First-principles data

[PET-OMat-S (machine-learned potential)] orthorhombic Mn₃Co₄Ni₅ (Pmm2): bulk modulus B0 = 143 GPa
[r²SCAN] Fr2ZrH6 (P-3m1): bulk modulus B0 = 13 GPa
[PET-OMat-S (machine-learned potential)] hexagonal VPtGa (P6₃/mmc) (remark: not the ground state): bulk modulus B0 = 163 GPa
[SevenNet-0 (machine-learned potential)] trigonal Be₄CdSe₅ (P3m1): bulk modulus B0 = 62 GPa
[r²SCAN] KCaClBr2 (Cmcm): bulk modulus B0 = 23 GPa
[PET-OMat-S (machine-learned potential)] monoclinic Rb₂CaSn₂Se₄ (C2/m): bulk modulus B0 = 20 GPa
[MACE-MPA-0 (machine-learned potential)] rhombohedral SrPtGe₂ (R-3m): bulk modulus B0 = 68 GPa
[PET-OMat-S (machine-learned potential)] triclinic Fe₁₀CoPd (P-1): bulk modulus B0 = 161 GPa
[rigid-ion Morse (force field)] triclinic CaTiSiGeO₇ (P1): bulk modulus B0 = 153 GPa
[PET-OMat-S (machine-learned potential)] monoclinic ScFeMo₄ (C2/m): bulk modulus B0 = 177 GPa
[PET-MAD-S 1.6 (machine-learned potential)] cubic LaHg₂Tl (Fm-3m): bulk modulus B0 = 51 GPa
[r²SCAN] BaFeRhO6 (P312) (remark: doubtful): bulk modulus B0 = 105 GPa
[PET-OMat-S (machine-learned potential)] monoclinic MnBPb (P2₁/m): bulk modulus B0 = 49 GPa
[DFT-LDA] rhombohedral SrBi₂S₄ (R-3m), on the lattice of CaBi2S4: bulk modulus B0 = 74 GPa
[SevenNet-l3i5 (machine-learned potential)] TaMo2Si2C5 (P3m1): bulk modulus B0 = 204 GPa
[MACE-MPA-0 (machine-learned potential)] TaRuCoAl (Pmmm): bulk modulus B0 = 245 GPa